First-principles data

crystal; method; volume [Å³/atom]
AlCZr2 MAX phase; SCAN; 17.3